Computed values

Crystal	Space group	Case	Functional	Remark	Formation energy E<sub>f</sub> [eV]
N1 Nb3 Si1	Cmcm, No. 63	neutral B interstitial defect (B<sub>i</sub>), relative to the pure elements, supercell of 30 atoms	PET-OMat-S (machine-learned potential)	-	1.69
YbIn	Pm-3m	neutral Xe interstitial, 32-atom cell, from the pure elements	r2SCAN meta-GGA	doubtful	6.76
Ba2 Cd2 Sb3	C2/m, No. 12	neutral Ba vacancy (VBa) (10-fold site), relative to the pure elements, supercell of 28 atoms	DFT (PBEsol)	doubtful: it relaxed to a cell whose proportions differ from the given one's by over 8%	4.05
Ge3 Nb4 Ta1	C2/c, No. 15	neutral Ta-on-Nb antisite defect (TaNb), relative to the pure elements, supercell of 32 atoms	r2SCAN meta-GGA	-	0.26
Ga1 N8 Sc1 Y6	R-3m, No. 166	neutral Li interstitial defect (Li<sub>i</sub>), relative to the pure elements, supercell of 48 atoms	DFT-LDA	doubtful: it includes the strain energy of another functional's geometry	0.74
As1 Ba2	Pnma, No. 62	neutral Ba vacancy (VBa) (10-fold site), As-rich environment, 24 atoms per supercell	r2SCAN meta-GGA	-	-1.47
Ba3 S4 Sn1	Pmm2, No. 25	neutral S vacancy (VS) (next to 6 Ba), relative to the pure elements, supercell of 32 atoms	HSE06 hybrid DFT	doubtful: it includes the strain energy of another functional's geometry	4.55
As1 Ga1 In4 P4	I-4m2, No. 119	neutral As-on-In antisite defect (AsIn) (next to 4 P), relative to the pure elements, supercell of 30 atoms	PET-OMat-S (machine-learned potential)	-	1.71
B2 Cd3 O6	P-1, No. 2	neutral B vacancy (VB) (site 1 of 2), relative to the pure elements, supercell of 44 atoms	optPBE-vdW	doubtful: it includes the strain energy of another functional's geometry	8.86
C1 O3 Zr8	C2/m, No. 12	neutral Zr vacancy (VZr) (site 3 of 3), relative to the pure elements, supercell of 36 atoms	DFT (PBEsol)	-	3.63
B2 Ca3 Pd1 Pt6	C2/m, No. 12	neutral Ca vacancy (VCa) (20-fold site), relative to the pure elements, supercell of 36 atoms	PET-MAD-S 1.6 (machine-learned potential)	-	2.91
Cu3 Pt5	R-3m, No. 166	neutral Cu vacancy (VCu), Cu-rich environment, 32 atoms per supercell	HSE06 hybrid DFT	doubtful: it includes the strain energy of another functional's geometry	1.34
Pt1 Ru1	R-3m, No. 166	neutral Ru vacancy (VRu), Pt-rich environment, 32 atoms per supercell	OFR2	doubtful: it includes the strain energy of another functional's geometry	1.46
Ti3Mo2Si3	Amm2	neutral Ti vacancy (8-fold site), 32-atom cell, from the pure elements	N12	doubtful: it includes the strain energy of another functional's geometry	3.15
Ga2 Ni1 Sc6	P-62m, No. 189	neutral Ni-on-Sc antisite defect (NiSc) (13-fold site), relative to the pure elements, supercell of 27 atoms	r2SCAN meta-GGA	doubtful	1.25
Al2 O6 Pb1 Ti1	C2/c, No. 15	neutral Ti vacancy (VTi), relative to the pure elements, supercell of 40 atoms	SevenNet-l3i5+D3(BJ) (machine-learned potential)	-	11.17
Ag1 Mo7	P4/mmm, No. 123	neutral C interstitial defect (C<sub>i</sub>), Mo-rich environment, 32 atoms per supercell	HSE06 hybrid DFT	doubtful: it includes the strain energy of another functional's geometry	0.70
Pt2Ni3B2	C2/m	neutral Ni vacancy (4-fold site), 35-atom cell, from the pure elements	r2SCAN meta-GGA	-	0.76
Cd4 Se1 Te4 Zn1	I-4m2, No. 119	neutral Te-on-Cd antisite defect (TeCd) (next to 2 Se and 2 Te), relative to the pure elements, supercell of 30 atoms	HSE06 hybrid DFT	-	3.08
tungsten(IV) selenide	P-6m2, No. 187	neutral W vacancy (VW) (site 2 of 3), Se-rich environment, 36 atoms per supercell	r2SCAN+rVV10	doubtful	3.24
B4 La3	Immm, No. 71	neutral B vacancy (VB) (site 2 of 2), B-rich environment, 35 atoms per supercell	r2SCAN meta-GGA	-	3.03
As3 Ga7 P2 Sb2	P1, No. 1	neutral As vacancy (VAs) (site 3 of 3), relative to the pure elements, supercell of 28 atoms	r2SCAN+rVV10	-	3.36
Al2 In1 N3	Cc, No. 9	neutral N vacancy (VN) (site 1 of 3), relative to the pure elements, supercell of 36 atoms	DFT-LDA	doubtful: it includes the strain energy of another functional's geometry	3.87
Pb8S4Se3Te	P-1	neutral Te-on-S antisite (site 1 of 2), 32-atom cell, from the pure elements	r2SCAN meta-GGA	-	0.60
SnPt3Se8	P-3m1	neutral Pt vacancy (site 2 of 2), 36-atom cell, from the pure elements	DFT-LDA	doubtful: it includes the strain energy of another functional's geometry	2.93
C2 Si2 U3	I4/mmm, No. 139	neutral U vacancy (VU) (18-fold site), relative to the pure elements, supercell of 35 atoms	DFT (PBEsol)	-	4.15
Au4InSb	P2/c	neutral In-on-Sb antisite, 24-atom cell, from the pure elements	HSE06 hybrid DFT	doubtful: it includes the strain energy of another functional's geometry	-0.58
As3 Te1 Y4	Pmmm, No. 47	neutral Te vacancy (VTe), relative to the pure elements, supercell of 32 atoms	HSE06 hybrid DFT	doubtful: it includes the strain energy of another functional's geometry	3.67
Pd3Cu13	Amm2	neutral Pd vacancy (next to 11 Cu and 1 Pd), 32-atom cell, Pd-rich	DFT (PBEsol)	-	1.76
MgCo2BiO6	R3	neutral Co-on-Mg antisite, 40-atom cell, from the pure elements	r2SCAN meta-GGA	doubtful	3.57
Ca1 Cu2 Zr1	P4/mmm, No. 123	neutral Cu vacancy (VCu), relative to the pure elements, supercell of 32 atoms	vdW-DF2	doubtful: it includes the strain energy of another functional's geometry	0.89
Cu1 Pd1 Rh1 Ti1	Pmmm, No. 47	neutral Pd-on-Ti antisite defect (PdTi), relative to the pure elements, supercell of 32 atoms	PET-MAD-S 1.6 (machine-learned potential)	-	1.78